First-principles data

detailed balance with unit sticking on rev-vdW-DF2 run on CHCCHCHCCH_ads on ruthenium (10-11) (remark: this method missed its lab check on binding energies) finished: common logarithm of the desorption rate coefficient k_des in s⁻¹ at 200 °C = -52.6, common logarithm of the desorption rate coefficient k_des in s⁻¹ at 300 °C = -39.9, common logarithm of the desorption rate coefficient k_des in s⁻¹ at 400 °C = -31.0
r2SCAN run on a-GaZnO (Ga:Zn = 2:1), Zn atom (bonded to 4 O; 3.63 Å from the defect) at an O vacancy (charge 0; the missing O was bonded to 3 Ga; nearest metals Ga at 1.6 Å, Ga at 1.7 Å, Ga at 2.4 Å, Ga at 2.8 Å and Zn at 3.1 Å) (remark: such values missed their lab check; a learned potential made the glass; includes a lasting rearrangement of the glass) finished: QCC C_Q for Zn-67 = 24.9 MHz, quadrupolar asymmetry parameter η_Q = 0.70
HSE06 run on monoclinic ZrO2 (P21/c), Li on Zr's site, in its lowest form at each charge (remark: not checked against measurements) finished: (-1/-3) defect level above the top of the valence band = 1.73 eV, pressure coefficient of the (-1/-3) charge transition level with respect to the valence band edge = 12 meV/GPa, pressure coefficient of E_C − ε(-1/-3) = -16 meV/GPa
r2SCAN+rVV10 run on polar orthorhombic (Pca21) Hf0.5Zr0.5O2 with Sr on 3.12% of the cation sites and compensating vacancies on 1.56% of the O sites, (111) film at -2% biaxial strain, one quasi-random Zr16Hf15SrO63 cell, single domain, axis 1 the long one and 3 along the polarization as counted from fluorite (remark: not checked against measurements) finished: C44 = 92 GPa, C55 = 95 GPa, C66 = 127 GPa
rev-vdW-DF2 run on SiICH2CHCH2 adspecies on the Si termination of NiSi2(111) (remark: this method missed its lab check) finished: ΔE_f [CH4(g)/SiH4(g)/HI(g)/H2(g) reference] = 0.75 eV
r2SCAN+rVV10 with HSE06 band edges run on tungstenite (WS2) (P63/mmc), titanium at the tungsten position, in the growth that favours it most, with chemical potentials relative to the elements of -3.15 eV for Ti and -1.33 eV for W (remark: the defect may not keep this charge in a larger cell; not checked against measurements) finished: formation energy (charge +1, Fermi level at VBM) = 1.64 eV
binary-encounter-Bethe (BEB) theory on Hartree-Fock orbitals with an ωB97M-V threshold run on gaseous ScCl2I, name: dichloroiodoscandium (remark: not checked against measurements; Hartree-Fock's electronic state may differ from DFT's) finished: total ionization cross section at an incident electron energy of 70 eV = 14.2 Å², total ionization cross section at an incident electron energy of 100 eV = 13.4 Å², total ionization cross section at an incident electron energy of 200 eV = 10.1 Å², total ionization cross section at an incident electron energy of 500 eV = 5.76 Å², total ionization cross section at an incident electron energy of 1000 eV = 3.45 Å²
ωB97M-V//ωB97X-D3(BJ) run on dissociation of gaseous ZrF(NH2) into ZrF and NH2 (remark: not checked against measurements; a ground state's spin is unsure) finished: ΔE_diss(0 K) = 4.19 eV
optB88-vdW//r2SCAN+rVV10 run on bare (110) face of tungsten, reaction [C6H13S]* + Mo(CO)6 → [C6H13S]Mo(CO)5* + CO at a full inhibitor layer of hexanethiol (bound by HexSH → C6H13S* + ½ H2; 6.1 per nm²), 1.48 nm² cell (remark: not checked against measurements) finished: ΔE_rxn (separated reactants → adsorbed products) = 2.47 eV
ωB97M-V//ωB97X-D3(BJ) run on gaseous MnI(CO)2, name: dicarbonyliodomanganese (remark: spin-contaminated) finished: energy change of the anion on relaxation from the neutral geometry = -0.43 eV
r2SCAN run on N_O in amorphous In-Ga-Zn-O (In:Ga:Zn = 1:1:2), at an O site originally bonded to Zn at 1.92 Å, Zn at 1.95 Å, In at 2.11 Å (remark: a learned potential made the glass; not checked against measurements, and a related check on crystals missed; a single hole may be bound too weakly; one site in one model; includes a lasting rearrangement of the glass) finished: (+1/0) defect level below the bottom of the conduction band = 0.22 eV, (+1/0) defect level above the top of the valence band = 1.11 eV
r2SCAN+rVV10 run on TiO2 (rutile), (100) film strained 25% of the way to the lattice of IrO2, space group P42/mnm, the ideal rutile cell's axes (remark: this method missed its lab check; functionals disagree on whether it's polar; its symmetry isn't settled; r2SCAN+rVV10 missed a lab check of how strain shifts anatase's soft mode; undoped rutile TiO2 comes out much too soft) finished: soft-mode frequency (E ∥ a) = 86 cm-1, wavenumber of the soft transverse optical phonon polarised along b = 86 cm-1, soft-mode wavenumber along c = 15 cm-1, relative contribution of the soft mode to the lattice dielectric constant along a = 0.99, soft-mode fraction of the ionic dielectric constant along b = 0.99, soft-mode fraction of the ionic dielectric constant along c = 1
ωB97M-V/SMD//B3LYP-D4 with 12 explicit outer waters plus a DLPNO-CCSD(T) correction found without them run on the aqueous equilibrium [ReO3F(H2O)2] ⇌ [ReO3F(OH)]⁻ + H2O + H⁺ (remark: the same calculation in ωB97M-V/SMD missed its lab check; the method's mean absolute error on like measurements is 1.9 log units) finished: pK_a at 25 °C = 6.7
ωB97M-V/SMD//B3LYP-D4 with 12 explicit outer waters and a learned potential's vibrations run on aqueous conversion of [Mn(C2O4)(H2O)4] (octahedral, sextet, ligand bound by 2 carboxyl O) to [Mn(C2O4)(H2O)5] (pentagonal bipyramidal, sextet, ligand bound by 2 carboxyl O), balanced by liquid water; ligand, in any protonation state: oxalate (remark: not checked against measurements; unsure by about 10 kJ/mol) finished: standard Gibbs energy change at 25 °C = 20.0 kJ/mol
r2SCAN+rVV10 run on rock salt GaN with Mg on 12.5% of the cation sites and Si on 12.5% of the cation sites, stress-free, one quasi-random Ga36Mg6Si6N48 cell finished: mean Bader net atomic charge on gallium = 1.75 e, mean Bader net atomic charge on silicon = 3.10 e, mean Bader net atomic charge on magnesium = 1.72 e, mean Bader net atomic charge on nitrogen = -1.92 e
r2SCAN + transition-state theory run on H interstitial in amorphous InGaZnO4 (cooling rate 3 K/ps), 168-atom sample no. 7 (remark: a learned potential made the glass; not checked against measurements) finished: D(H⁺)/D(D⁺) at 100 °C = 2.6, D(H⁺)/D(D⁺) at 200 °C = 2.1, D(H⁺)/D(D⁺) at 300 °C = 1.9, D(H⁺)/D(D⁺) at 400 °C = 1.9